[DFT (r2SCAN)] NbPd8Al2 in C2/m: B_0 = 182 GPa